Simulation summary

Crystal, Symmetry, Case, Functional, Result
BeCo2Si, Fm-3m, -, "a calculation of the electrons' pair interaction (RPA screening on LDA's bands, with Morel-Anderson retardation)", effective Coulomb repulsion μ* at a phonon energy scale of 25 meV 0.10
delafossite CuLaO2, R-3m, point defect O_i, DFT-PBEsol, single-atom oxygen binding energy in the host 0.72 eV; ΔV on adding one O atom -1.6 Å^3; change in the cell's net magnetic moment due to a single oxygen interstitial 0.00 Bohr magnetons; unsigned volume change induced by one extra oxygen atom 1.6 Å^3
"MoSe2 (dopant: Nb, doping density: 10^18/cm³, growth: 900 °C at anion share 1)", -, -, VASP (PBEsol with hybrid band edges), log10 hole carrier concentration (cm-3) 17.32; acceptor depth 0.147 eV; log₁₀ solid solubility (cm⁻³) 20.33; μ − μ_sat -0.931 eV
Pd8P, Pnma, (001) surface, DFT (r2SCAN), work function Φ 4.72 eV
Pt4CsP, P4/mmm, -, DFT (r2SCAN), ρ 11.75 g/cm3; decomposition energy ΔE_d (compound minus competing phases) 224 meV per atom; E_coh 4.67 eV per atom; density of states at the Fermi energy 0.20 per eV per atom
defect chalcopyrite cadmium thioaluminate, -, -, "PET-OMat, on slabs that it relaxed and DFT didn't", "weighted surface energy of the Wulff shape (slabs relaxed by MLIP only) 0.51 J/m^2; fraction of the equilibrium crystal shape covered by its dominant {hkl} family, from slabs relaxed only with a machine-learning potential 73 %; flatness of the equilibrium crystal shape from slabs relaxed only with a machine-learned interatomic potential 1; elongation of the equilibrium crystal shape from slabs relaxed only with a machine-learning interatomic potential 1.19; sphericity Ψ of the Wulff construction from MLIP-relaxed slabs without DFT relaxation 0.91"
TlPd3, Pm-3m, -, DFT-PBE, magnetic moment 0.00 μ_B/atom
"ZnTe, doped with 10^17.4 cm⁻³ P, grown at 930 °C with anion share 0.5 and 10^0 bar of hydrogen, annealed at 400 °C", -, -, HSE (33% exact exchange) defect energies in mass action, log10 hole carrier concentration (cm-3) 17.38; log₁₀ of the charge carried by compensating defects in e per cm³ 12.07; μ − μ_sat -0.812 eV